Sr2Ca3Pd2 (C2/m) by DFT (r2SCAN) => G-modulus 12.5 GPa, elastic modulus 32.2 GPa, Poisson's ratio 0.29, mass density 3.68 g cm⁻³, bulk modulus under hydrostatic loading 23.7 GPa, universal elastic anisotropy index 1.4
B2Cr2V (P4/mbm, #127) by DFT (r2SCAN) => absorption cross section per unit volume of a small sphere in water from 400 to 700 nm 11 μm²/μm³, absorption cross section per unit volume of a small sphere in water from 700 to 1350 nm 4.2 μm²/μm³
I4NaPa (C2/m, #12) by r²SCAN+rVV10 => Vzz at the Na nucleus 0.44 ×10²¹ V/m², η of the EFG at Na 0.56, unsigned quadrupole coupling constant (QCC) of Na 1.12 MHz, highest ν_NQR(Na) 0.588 MHz
AlLaPtSi2 (I4mm, #107) by DFT (r2SCAN) => number of 3p electrons per aluminum atom in filled states 2.0, band center ε_3p − EF of occupied Al states -3.77 eV, number of 3p electrons per silicon atom in filled states 2.7, band center ε_3p − EF of occupied Si states -3.85 eV
CoHoSn (Pnma, #62) by DFT (r2SCAN) (remark: 4f levels left out) => calculated band gap Eg 0.0 eV
GaIn2Y (P4/mmm, #123) by DFT (r2SCAN) => interband imaginary permittivity ε″ at 0.5 eV 37, interband imaginary permittivity ε″ at 0.75 eV 22, interband imaginary permittivity ε″ at 1 eV 38, interband imaginary permittivity ε″ at 1.25 eV 37, interband imaginary permittivity ε″ at 1.5 eV 37, interband imaginary permittivity ε″ at 2 eV 29
C7ScY12 (R-3, #148) by DFT (r2SCAN) => volume per atom 22 Å³/atom
Cr2O12RuSr6 (P-1, #2) by hybrid DFT (HSE06) => calculated band gap Eg 0.7 eV
GaNi4Sc (F-43m, #216) by DFT (r2SCAN) => interband imaginary permittivity ε″ at 3 eV 13, interband imaginary permittivity ε″ at 5 eV 8.7
Al2BaSe4 (I422, #97) by r²SCAN+rVV10 => heat of formation -1.5 eV per atom
Al16Ir9La2 (Immm, #71) by DFT (r2SCAN) => N(EF) including spin-orbit coupling 0.30 per eV per atom, E_coh (SOC) 5.47 eV per atom
AsRhTi (Pnma, #62) by DFT (r2SCAN) (remark: metallic, and in good metals electrons carry most of the heat) => B/G ratio 2.36, vl 6.03 km/s, transverse wave speed cT 3.14 km/s, Debye sound velocity vD 3.51 km/s, Debye temp. 424 K, κL,min 1.1 W/m·K